atomic H adsorbed on Al-terminated θ-CuAl2(001) precovered with 9.6 Cl per nm², simulation cell of 1.46 nm² in the surface plane | rev-vdW-DF2 (remark: the surface itself rearranges; the layer has a lower arrangement that the search missed; may include a further rebuilding of the surface) | shortest bond from adsorbate H to surface Al: 1.82 Å
H adatom on the Al-terminated (110) surface of Al$_{3}$Ti | rev-vdW-DF2 | shortest bond from adsorbate H to surface Al: 1.85 Å | shortest bond from adsorbate H to surface Ti: 1.89 Å
SiH$_{4}$ adsorbed on a bare AlN(10$\bar{1}$0) slab, adsorbed as the whole molecule, 1.08 per square nanometre | r²SCAN+rVV10 (remark: at best metastable, as a reacted form is lower in r2SCAN+rVV10) | shortest bond from adsorbate H to surface Al: 1.89 Å | largest change in Si-H bond length on adsorption: 0.038 Å
atomic H adsorbed on Al-terminated RuAl(100) | rev-vdW-DF2 | shortest bond from adsorbate H to surface Al: 1.62 Å
atomic H adsorbed on Al/Ir-terminated IrAl(110) precovered with 3.9 Al per nm², simulation cell of 1.02 nm² in the surface plane | rev-vdW-DF2 | shortest bond from adsorbate H to surface Al: 1.60 Å